Computed values

Calculations on the reaction Ru(cymene)(chd)* → Ru(chd)* + cymene* on Ru(10-15) precovered with 5.9 CO per nm² (1.69 nm² cell, chd: 1,3-cyclohexadiene, cymene: p-cymene) with rev-vdW-DF2 (remark: this method missed its lab check on clean surfaces' barriers; an adsorbate's ring lies on the surface, and has nearly left its metal; the barrier may be too high, as the path starts above the reactants' lowest state; only an estimate, as no saddle converged) yield an activation energy from the adsorbed reactant of 1.46 eV. With optB88-vdW//rev-vdW-DF2, we obtain for the reaction SiH3Cl* → SiH3* + Cl* on Si-terminated tetragonal MoSi2(112) precovered with 8.1 Cl per nm² (1.24 nm² cell) (remark: the same calculation in rev-vdW-DF2 missed its lab check on clean surfaces' barriers; the surface itself rearranges; the layer has a lower arrangement that the search missed; may include a further rebuilding of the surface) an activation energy from the adsorbed reactant of 2.51 eV. Calculations on the elementary step CH3NH* + * → CH2NH* + H* on Pt(111) with r²SCAN+rVV10//rev-vdW-DF2 (remark: the same calculation in rev-vdW-DF2 missed its lab check) yield an activation energy from the adsorbed reactant of 0.66 eV. With rev-vdW-DF2, we obtain for the reaction Sc(N(CH3)2)2* → Sc(N(CH3)2)* + N(CH3)2* on Sc/Si-terminated ScSi(010) (axes c < a < b) (remark: this method missed its lab check; the saddle has no imaginary mode on a rigid slab) an activation energy from the adsorbed reactant of 1.14 eV. Calculations on the decomposition of adsorbed WOF to adsorbed WF and adsorbed O on silicon-terminated tetragonal WSi2(112) with 9.6 preadsorbed oxygen atoms per square nanometer (in-plane cell area 1.24 nm²) with optB88-vdW//rev-vdW-DF2 (remark: the same calculation in rev-vdW-DF2 missed its lab check on clean surfaces' barriers; the surface itself rearranges; the layer rearranges into a higher form than its reference, and a lower one may exist; the layer has a lower arrangement that the search missed; the barrier may be too high, as the path starts above the reactants' lowest state; the saddle has no imaginary mode on a rigid slab; the search may have missed a lower arrangement of the layer; may include a further rebuilding of the surface; the barrier may be too low, as DFT didn't follow the whole path) yield an activation energy from the adsorbed reactant of 2.10 eV. With optB88-vdW//rev-vdW-DF2, we obtain for the reaction AlI3* → AlI2* + I* on Al/Ni-terminated NiAl(110) precovered with 3.7 (Cp) per nm² (1.64 nm² cell) (remark: the same calculation in rev-vdW-DF2 missed its lab check on clean surfaces' barriers; an adsorbed state may be short-lived; it may split as it lands; the barrier may be too high, as the path starts above the reactants' lowest state; the saddle has no imaginary mode on a rigid slab) an activation energy from the adsorbed reactant of 1.61 eV. With RPBE//rev-vdW-DF2, we obtain for the reaction Rh(EtCp)(cod)* → Rh(cyclo[C(CHCH3)CHCHCHCH])(cod)* + H* on Rh(211) (cod: 1,5-cyclooctadiene) (remark: an adsorbate's ring lies on the surface, and has nearly left its metal; the reactant is unbound in this method, so this means little) an activation energy from the adsorbed reactant of 0.72 eV. With r²SCAN+rVV10//rev-vdW-DF2, we obtain for the reaction Mo(CH3C(O)CHC(CH2)O)(acac)* → Mo(acac)* + CH3C(O)CHC(CH2)O* on Mo(111) (acac: acetylacetonate) (remark: the same calculation in rev-vdW-DF2 missed its lab check; close to its periodic image, so may depend on the cell's size; the barrier may be far too high, as the path may not begin at the reactant's lowest pose) an activation energy from the adsorbed reactant of 0.69 eV. Calculations on the reaction Ti(CH3)Cl2* → TiCl2* + CH3* on Si/Ti-terminated C54-TiSi2(131) (axes a < b < c) with r²SCAN+rVV10//rev-vdW-DF2 (remark: the same calculation in rev-vdW-DF2 missed its lab check) yield an activation energy from the adsorbed reactant of 0.33 eV. With RPBE//rev-vdW-DF2, we obtain for the reaction Al(N(CH3)2)2(CH3)* → Al(N(CH3)2)(CH3)* + N(CH3)2* on Al-terminated Al3Ti(110) precovered with 8.6 C per nm² (1.4 nm² cell) (remark: the surface itself rearranges; the layer rearranges into a lower form than its reference; the layer has a lower arrangement that the search missed; counts from the reactant's rearranged layer; may include a further rebuilding of the surface) an activation energy from the adsorbed reactant of 0.37 eV and an E_TS − E(separately adsorbed products) of 0.95 eV. With r²SCAN+rVV10//rev-vdW-DF2, we obtain for SiH2Cl2(ad) → SiHCl2(ad) + H(ad) on Co/Si-terminated CoSi(100) precovered with PF3 at 4.3 × 10¹⁴ cm⁻² (in-plane cell area 1.17 nm²) (remark: the same calculation in rev-vdW-DF2 missed its lab check on clean surfaces' barriers; the slab's lower magnetic state isn't used) an activation energy from the adsorbed reactant of 0.10 eV, an E_TS − E(separately adsorbed products) of 0.20 eV, a saddle-point energy with respect to the gaseous reactant of -1.05 eV and a transition-state destabilisation relative to the clean surface, both energies referenced to the gas (positive = less stable) of 0.49 eV. Calculations on the reaction Ti(CH3)2Cp2* → Ti(CH3)2(Cp)* + (Cp)* on Si/Ti-terminated Ti5Si3(0001) with rev-vdW-DF2 (remark: this method missed its lab check; the program warned about an electronic state; the path may rise further; only an estimate, as no saddle converged) yield an activation energy from the adsorbed reactant of 0.44 eV and a saddle-point energy with respect to the gaseous reactant of -1.37 eV. With RPBE//rev-vdW-DF2, we obtain for the reaction AlH(Me-amd)* → Al(Me-amd)* + H* on Cu(111) (Me-amd: N,N'-dimethylacetamidinate) an activation energy from the adsorbed reactant of 0.01 eV. Calculations on the elementary step Si(CH3)2(N(C(CH3)(NCH3))(CH3))(ads) → Me-amd(ads) + Si(CH3)2(ads) on the Co(0001) surface (Me-amd: N,N'-dimethylacetamidinate) with optB88-vdW//rev-vdW-DF2 (remark: the same calculation in rev-vdW-DF2 missed its lab check) yield an activation energy from the adsorbed reactant of 0.30 eV. Calculations on the reaction Ir(EtCp)(cod)* → Ir(cyclo[CCH2CH2CHCHCH2CH2CH])(EtCp)* + H* on Ir(211) precovered with 5.5 H per nm² (1.82 nm² cell, cod: 1,5-cyclooctadiene) with RPBE//rev-vdW-DF2 (remark: an adsorbate's ring lies on the surface, and has nearly left its metal; the barrier may be far too high, as the path may not begin at the reactant's lowest pose; the reactant is unbound in this method, so this means little) yield an activation energy from the adsorbed reactant of 0.69 eV. Calculations on the H-transfer step SiH3N(C(CH3)(NCH(CH3)2))(CH(CH3)2)* → SiH2N(C(CH3)(NCH(CH3)2))(CH(CH3)2)* + H* on the Ni/Si-terminated NiSi(010) surface (axes b < a < c) with rev-vdW-DF2 (remark: this method missed its lab check; a lower, chelated state may have been missed) yield an activation energy from the adsorbed reactant of 0.03 eV. With rev-vdW-DF2, we obtain for HfNF2* → HfNF* + F* on Hf/N-terminated HfN(100) (remark: this method missed its lab check) an activation energy from the adsorbed reactant of 1.21 eV. With optB88-vdW//rev-vdW-DF2, we obtain for bond scission in Al(CH3)2Cl* to give Al(CH3)Cl* and CH3* on Al-terminated RuAl(100) with a pre-existing F adlayer of 13.0 atoms per nm² (in-plane cell area 1.07 nm²) (remark: the same calculation in rev-vdW-DF2 missed its lab check on clean surfaces' barriers; the surface itself rearranges; the layer rearranges into a higher form than its reference, and a lower one may exist; an adsorbed state may be short-lived; the barrier may be too high, as the path starts above the reactants' lowest state) an activation energy from the adsorbed reactant of 0.86 eV. With RPBE//rev-vdW-DF2, we obtain for the reaction Si3H8* → SiH3SiH2SiH2* + H* on Si-terminated IrSi(011) (axes b < a < c) precovered with 5.1 F per nm² (1.57 nm² cell) (remark: an adsorbed state may be short-lived; it may split as it lands; the reactant is unbound in this method, so this means little) an activation energy from the adsorbed reactant of 0.15 eV. With rev-vdW-DF2, we obtain for the reaction Sc(Me-amd)3* → Sc(CH3NC(CH3)NCH2)(Me-amd)2* + H* on Al/Sc-terminated Al3Sc(111) precovered with 6.9 CH3 per nm² (2.03 nm² cell, Me-amd: N,N'-dimethylacetamidinate) (remark: this method missed its lab check on clean surfaces' barriers) an activation energy from the adsorbed reactant of 1.50 eV and a saddle-point energy with respect to the gaseous reactant of 0.63 eV. Calculations on the reaction Al(C2H5)(hfac)* → Al(hfac)* + C2H5* on Al/Cu-terminated θ-CuAl2(101) (hfac: hexafluoroacetylacetonate) with r²SCAN+rVV10//rev-vdW-DF2 (remark: the same calculation in rev-vdW-DF2 missed its lab check) yield an activation energy from the adsorbed reactant of 0.69 eV. Calculations on the conversion of cyclo[CH(SiH2)CHCHCHCH]* to cyclo[CH(SiH)CHCHCHCH]* plus H* on the (210)-oriented, Si-terminated HfSi slab (axes b < c < a) with r²SCAN+rVV10//rev-vdW-DF2 (remark: the same calculation in rev-vdW-DF2 missed its lab check) yield an activation energy from the adsorbed reactant of 0.33 eV. Calculations on SiH2Cl2* → SiHCl2* + H* on Si-terminated RhSi(011) (MnP type, b < a < c) with 10.1 F nm⁻² preadsorbed (in-plane cell area 1.58 nm²) with r²SCAN+rVV10//rev-vdW-DF2 (remark: the same calculation in rev-vdW-DF2 missed its lab check on clean surfaces' barriers; the surface itself rearranges; the layer rearranges into a lower form than its reference; the layer has a lower arrangement that the search missed; counts from the reactant's rearranged layer; may include a further rebuilding of the surface) yield an activation energy from the adsorbed reactant of 0.02 eV. Calculations on Al(C2H5)3* → Al(C2H5)2* + C2H5* over IrAl(110) terminated by Al and Ir, PF3 precoverage 2.9 nm⁻² (in-plane cell area 1.02 nm²) with rev-vdW-DF2 (remark: this method missed its lab check on clean surfaces' barriers; a bond is so stretched that an adsorbate may be little more than its pieces; an adsorbed state may be short-lived; it may split as it lands; the barrier may be far too high, as the path may not begin at the reactant's lowest pose; the saddle has no imaginary mode on a rigid slab) yield an activation energy from the adsorbed reactant of 0.45 eV. With rev-vdW-DF2, we obtain for SiH2CH3* → CH3* + SiH2* on the Si-terminated ZrSi2(021) surface (c < a < b) (remark: this method missed its lab check; the barrier may be too low, as DFT didn't follow the whole path; a much lower path may exist) an activation energy from the adsorbed reactant of 1.65 eV. With rev-vdW-DF2, we obtain for the reaction AlH2(Me-amd)* → AlH(Me-amd)* + H* on Al/Cu-terminated η2-CuAl(001) (axes b < c < a) (Me-amd: N,N'-dimethylacetamidinate) (remark: this method missed its lab check; the barrier may be too low, as DFT didn't follow the whole path) an activation energy from the adsorbed reactant of 0.58 eV and a saddle-point energy with respect to the gaseous reactant of -1.78 eV. Calculations on loss of N(CH3)2 from adsorbed Al(N(CH3)2)F, giving AlF* + N(CH3)2* on Al-terminated D023-ZrAl3(110) with optB88-vdW//rev-vdW-DF2 (remark: the same calculation in rev-vdW-DF2 missed its lab check) yield an activation energy from the adsorbed reactant of 0.89 eV. With rev-vdW-DF2, we obtain for the elementary step CH3CCH2N(CH3)CH3* + * → N(CH3)2* + CH3CCH2* on Al-terminated Ni2Al3(10-11) (remark: this method missed its lab check) an activation energy from the adsorbed reactant of 0.77 eV. Calculations on SiH3CH3* → CH3* + SiH3* on Si-terminated CoSi2(111) with 16.1 preadsorbed Si atoms/nm² (in-plane cell area 1.12 nm²) with rev-vdW-DF2 (remark: this method missed its lab check on clean surfaces' barriers) yield an activation energy from the adsorbed reactant of 1.50 eV, an E_TS − E(separately adsorbed products) of 2.50 eV, a saddle-point energy with respect to the gaseous reactant of 1.25 eV and a transition-state destabilisation relative to the clean surface, both energies referenced to the gas (positive = less stable) of -0.18 eV. With r²SCAN+rVV10//rev-vdW-DF2, we obtain for the reaction SiHCl3* → SiCl3* + H* on Si-terminated NbSi2(10-12) precovered with 6.5 Br per nm² (1.53 nm² cell) (remark: the same calculation in rev-vdW-DF2 missed its lab check on clean surfaces' barriers; the surface itself rearranges; the barrier may be too high, as the path starts above the reactants' lowest state; the layer rearranges into a higher form than its reference, and a lower one may exist) an activation energy from the adsorbed reactant of 1.45 eV. Calculations on the reaction SiCl3CH3* → SiCl2CH3* + Cl* on Si-terminated Mo5Si3(110) with RPBE//rev-vdW-DF2 (remark: the reactant is unbound in this method, so this means little) yield an activation energy from the adsorbed reactant of 0.93 eV. Calculations on bond scission in Ta(CH3)3Cl2* to give Ta(CH3)2Cl2* and CH3* on Si-terminated TaSi2(10-12) with a pre-existing H adlayer of 13.8 atoms per nm² (in-plane cell area 1.53 nm²) with optB88-vdW//rev-vdW-DF2 (remark: the same calculation in rev-vdW-DF2 missed its lab check on clean surfaces' barriers; the surface itself rearranges) yield an activation energy from the adsorbed reactant of 1.02 eV and a saddle-point energy with respect to the gaseous reactant of 0.27 eV.